Calculated properties

With rev-vdW-DF2, we obtain for WO<sub>2</sub>Cl<sub>2</sub> adsorbed on the silicon-terminated (112) face of tetragonal WSi<sub>2</sub> already covered with 12.1 oxygen atoms per square nanometer (1.24 nm² surface supercell) (remark: the surface itself rearranges; the layer rearranges into a higher form than its reference, and a lower one may exist; an adsorbed state may be short-lived; it may split as it lands; may include a further rebuilding of the surface) an adsorbate net charge from Bader charge analysis of -1.92 e, an adsorption-induced work function shift Δφ of 0.16 eV and a largest harmonic frequency of the adsorbed species of 707 cm⁻¹. With DFT-HSE06, we obtain for a nearest-neighbor S<sub>Si</sub>–Sn<sub>Si</sub> pair in diamond cubic silicon in No. 227 (energetically preferred configuration in each charge state) a V<sub>rel</sub> (q = +2, E<sub>F</sub> = VBM) of 11.3 Å^3, a relaxation volume at charge +2, Fermi level at the bottom of the conduction band of 5.6 Å^3, a gradient of formation energy against tensile biaxial strain, (001) plane, charge +2, p-type limit (E<sub>F</sub> at VBM) of -87 meV/%, a rate of change of the formation energy with uniaxial-stress tensile strain along [110], q = +2, Fermi energy at the valence band edge, lowest value over orientations of -42 meV/% and a formation energy change per unit tensile strain under [110] uniaxial stress, highest value over orientations, q = +2, E<sub>F</sub> at the valence band maximum of -40 meV/%. Calculations on an extra Ca atom in amorphous Zn2SiO4 (mean over cells' lowest sites) with DD-PBE0 on r2SCAN geometries (remark: not checked against measurements; a learned potential made the glass; a charge between them is left out, as it didn't stay on the guest) yield a (0/2+) level relative to the valence band maximum of 4.51 eV. Calculations on a nearest-neighbor In<sub>Ge</sub>–Sb<sub>Ge</sub> pair in diamond-cubic germanium in No. 227 (at the measured lattice, charge 0, atom: Sb with 3 Ge at 2.60 Å and 1 In at 2.74 Å, part of the defect) with DFT-r2SCAN yield a ground-state q<sub>Bader</sub>(Sb) of -0.12 e. Calculations on the aqueous cleavage of the Ta-O bond of TaO(OH)2-OTaO(OH)2 (a cluster model of Ta2O5) by two HF (3 further explicit waters, etchant at 1 mol/L, its parts already together, a path on which the metal first binds the new group) with ωB97M-V/SMD//B3LYP-D4 (remark: this method missed its lab check; includes the metal's uptake of water; the metal may hold too few waters; forms with a further bridge, which can be much lower, were left out) yield an electronic energy of TS1 (Ta–F bond formation and H transfer) relative to the separated reactants of -155.0 kJ/mol, a TS2 electronic energy relative to separated reactants (Ta-F bond forming, H transfer) of -167.0 kJ/mol and a relative electronic energy of intermediate 2 with the bond uncleaved and a new ligand other than water at the metal center (separated reactants = 0) of -251.6 kJ/mol. With r2SCAN-D4/SMD//B3LYP-D4 with 12 explicit outer waters, we obtain for the aqueous-phase reaction [Mn(C<sub>2</sub>H<sub>8</sub>N<sub>2</sub>)(H<sub>2</sub>O)<sub>4</sub>]²⁺ + C<sub>2</sub>H<sub>8</sub>N<sub>2</sub> → [Mn(C<sub>2</sub>H<sub>8</sub>N<sub>2</sub>)<sub>2</sub>(H<sub>2</sub>O)<sub>2</sub>]²⁺ + 2 H<sub>2</sub>O (ligand, in any protonation state: ethylenediamine) (remark: the same calculation in ωB97M-V/SMD missed its lab check; the method's mean absolute error on like measurements is 2.9 log units; a structure keeps a stray imaginary mode) a common logarithm of the equilibrium binding constant at 25 °C of 4.6. With DFT-HSE06, we obtain for an interface-adjacent O vacancy for o-Hf<sub>0.5</sub>Zr<sub>0.5</sub>O<sub>2</sub>(100) on a-Al<sub>2</sub>O<sub>3</sub> (2.1 Å into the orthorhombic Hf0.5Zr0.5O2 from interface 2, at a site bonded to 1 Hf + 2 Zr, Fermi level at the VBM of orthorhombic Hf0.5Zr0.5O2, against O2 molecules) (remark: one site in one model; not checked against measurements) a formation energy (q = +2) of -1.36 eV, a formation energy (q = +1) of 2.21 eV, a formation energy (q = 0) of 6.14 eV, a formation energy (q = -1) of 11.28 eV and a formation energy (q = -2) of 16.32 eV. With rev-vdW-DF2, we obtain for the elementary step CH<sub>3</sub>C(CH<sub>2</sub>)N* → CH<sub>3</sub>CN* + CH<sub>2</sub>* over the Si termination of CoSi<sub>2</sub>(111) in the presence of preadsorbed cobalt (2.7 atoms/nm²) (1.12 nm² surface supercell) (remark: this method missed its lab check on clean surfaces' barriers) an activation energy from the adsorbed reactant of 1.35 eV, an E<sub>a</sub>,rev (from separately adsorbed products) of 0.77 eV and a ΔE<sub>a</sub>,app (covered − clean), with gas-phase reference states of -0.07 eV. With r2SCAN+rVV10, we obtain for wurtzite Zn0.67Mg0.33O with La on 4.17% of the cation sites and compensating vacancies on 2.08% of the cation sites (stress-free, one quasi-random Zn29Mg16La2O48 cell) an effective CN of Zn of 4.0, an average bond length of Zn of 1.973 Å, an effective CN of Mg of 4.0, an average bond length of Mg of 1.970 Å, an effective CN of La of 4.2 and an average bond length of La of 2.306 Å. Calculations on the Mg<sub>i</sub> defect in dimolybdenum nitride in No. 141 with DFT-r2SCAN (remark: not checked against measurements; the host's order may not be its lowest; the perfect host can distort, which makes this less sure; the ideal crystal is unstable in this method) yield a dissolution energy of Mg, referenced to bulk Mg of 5.76 eV. Calculations on the reaction SiI<sub>3</sub>OCH<sub>3</sub>* → SiI<sub>2</sub>OCH<sub>3</sub>* + I* on Si-terminated ZrSi<sub>2</sub>(021) (axes c < a < b) with rev-vdW-DF2 (remark: not checked against measurements) yield a ΔE of reaction with adsorbates at infinite separation of -2.01 eV. Calculations on the 14 O atoms (those within 4 Å of the defect) at an O vacancy (charge +2; the missing O was bonded to 3 In and 1 Ga; nearest metals In at 2.0 Å, In at 2.1 Å, Ga at 2.3 Å, In at 2.5 Å and Ga at 3.3 Å) in amorphous In-Ga oxide (In:Ga = 1:1) with DFT-r2SCAN (remark: not checked against measurements; a learned potential made the glass; without the cell's charged background, about 0.2 eV higher per unit of positive charge) yield a mean O 1s ΔBE (initial state, same atoms, defective minus defect-free) of 0.27 eV. Calculations on gaseous Mg(NHMe)(NEtMe) (name: (ethylmethylamido)(methylamido)magnesium) with binary-encounter-Bethe (BEB) theory on G0W0 levels//ωB97X-D3(BJ) (remark: not checked against measurements) yield a σ<sub>ion</sub> (total, electron impact, 8 eV) of 0.0753 Å², a σ<sub>ion</sub> (total, electron impact, 10 eV) of 0.910 Å², a σ<sub>ion</sub> (total, electron impact, 12 eV) of 1.89 Å², a σ<sub>ion</sub> (total, electron impact, 15 eV) of 4.09 Å², a σ<sub>ion</sub> (total, electron impact, 20 eV) of 8.71 Å² and a σ<sub>ion</sub> (total, electron impact, 30 eV) of 15.1 Å². Calculations on the reactant adduct in the vapor-phase protolysis step Ti(NH<sub>2</sub>)<sub>2</sub>I<sub>2</sub> + NH<sub>3</sub> → Ti(NH<sub>2</sub>)<sub>3</sub>I + HI (2S+1 = 1) with PBE0-D3(BJ)//ωB97X-D3(BJ) (remark: not checked against measurements) yield a H(298 K) − ΣH(free reactants, 298 K) of -63.6 kJ/mol. Calculations on the reaction Zr(CF3COO)2* + 2 F* → Zr vacancy + ZrF2(CF3COO)2(g) at a top Zr atom (originally bonded to 6 F; already out on the surface, 6.4 Å from its lattice site) on fluorinated monoclinic ZrO2(-111), with 18.0 F per nm² (in a rebuilt form of the surface, 1.33 nm² cell) with RPBE//r2SCAN+rVV10 (remark: not checked against measurements; the surface has many rebuilt forms, and lower ones may exist; the surface is metastable, as it has a lower form) yield an energy change on desorption of the etch product of 0.55 eV. Calculations on an In atom (bonded to 6 O; to 5 O without the defect; 2.65 Å from the defect) at interstitial H (charge +1; as a hydroxyl; nearest metals In at 2.5 Å, In at 2.6 Å, In at 2.8 Å, Ga at 2.9 Å and In at 3.0 Å) in amorphous In-Ga oxide (In:Ga = 2:1) with HSE06 on r2SCAN geometries (remark: such values missed their lab check, which had only other elements; a learned potential made the glass; includes a lasting rearrangement of the glass) yield an indium-115 quadrupolar coupling C_Q of -223 MHz. Calculations on the gas-phase dissociative ionization e⁻ + CoF(iPr-amd) → Co(iPr-amd)⁺ + F + 2 e⁻ (iPr-amd: N,N'-diisopropylacetamidinato) with r2SCAN-D4//ωB97X-D3(BJ) (remark: not checked against measurements) yield a minimum energy thermochemically required for the reaction at 0 K of 11.39 eV. With DFT-HSE06, we obtain for interstitial carbon close to the interface of SiO<sub>2</sub> with the (1-100) face of 4H-SiC (1.1 Å into amorphous SiO<sub>2</sub> from interface 1, bonded to 1 C + 1 O at charge +2 and to 1 O + 2 Si at charge -2) (remark: one site in one model; its rebonding leaves an atom further out short of a bond; the defect moves or rebonds away from this site; its depth differs with its charge) a shortest bond length of the C atom, to O, charge state +1 of 1.123 Å and a partial charge of the carbon atom from intrinsic atomic orbitals, charge state +1 of 0.23 e. With r2SCAN on r2SCAN+rVV10 geometries, we obtain for an O atom (in Cl3MoO; bonded to Mo) of the adsorbed product of the step MoOCl4 → MoOCl3* + Cl* on bare Rh(111) slab (adsorption density 1.01 nm⁻²) (remark: the product may have lower forms) a ground-state partial charge on O from Bader analysis of -0.76 e, a QTAIM charge of O in the presence of the core hole, including the hole's charge of -0.58 e and an adsorbate's uptake of Bader electrons in response to core ionisation (overstates the charge transfer) of 0.94. Calculations on RuCp2 adsorbed on bare Ru(10-10) (coverage 1.09 per nm², reacted: split into RuC10H9 (on Ru) and H (on Ru), 4 Ru-C and 1 C-H bonds opened) with r2SCAN+rVV10 (remark: this method missed its lab check; other products may be lower) yield an adsorption energy of the reacted state relative to the gas-phase molecule (negative if exothermic) of -4.40 eV. Calculations on a nearest-neighbor Si<sub>Hf</sub>–Cu<sub>i</sub> pair in monoclinic hafnium oxide (charge +1, atom: O with 1 Si at 1.89 Å, 1 Cu at 2.05 Å and 2 Hf at 2.19 to 2.39 Å, 1.9 Å from the defect) with DFT-r2SCAN yield a ground-state q<sub>Bader</sub>(O) of -1.42 e and a shift in the QTAIM atomic charge of O from its value in the defect-free crystal of -0.12 e. Calculations on a nearest-neighbor C<sub>N</sub>–Ge<sub>Si</sub> pair in β-silicon nitride in No. 176 (energetically preferred configuration in each charge state) with DD-r2SCAN (remark: the supercell may bias an open shell's anisotropy; not checked against measurements) yield a strain derivative of the formation energy in charge state 0 under tensile biaxial strain in the (001) plane of -276 meV/%, a rate of change of the formation energy with uniaxial-stress tensile strain along [100], q = 0, lowest value over orientations of -86 meV/% and a highest slope of formation energy vs. tensile strain among defect orientations, uniaxial stress along [100], charge 0 of -70 meV/%. With rev-vdW-DF2, we obtain for the Ir(C<sub>2</sub>H<sub>4</sub>)<sub>2</sub>(acetylacetonato) complex on Ir(111) pre-dosed with 5.6 NH per nm² (1.61 nm² cell, acac: acetylacetonate) (remark: the layer has a lower arrangement that the search missed; the search may have missed a lower arrangement of the layer) a d<sub>min</sub>(Ir_ads-Ir_surf) of 2.78 Å, a shortest C–Ir bond length between adsorbate and surface of 2.21 Å, a shortest O–Ir bond length between adsorbate and surface of 2.06 Å, a longest Ir-C bond length in the adsorbate of 2.16 Å, a r<sub>max</sub>(C–C), adsorbate-internal bonds of 1.52 Å and a longest Ir-O bond length in the adsorbate of 2.23 Å. Calculations on the reaction Al(CH3COO)3* → Al vacancy + Al(CH3COO)3(g) at a top Al atom (originally bonded to 3 F and 3 O) on fluorinated α-Al<sub>2</sub>O<sub>3</sub>(0001) with 10.2 F/nm² (with surface reconstruction, 1.37 nm² surface cell) with ωB97M-V//r2SCAN+rVV10 (remark: not checked against measurements; the surface has many rebuilt forms, and lower ones may exist) yield an energy change on desorption of the etch product of 6.15 eV.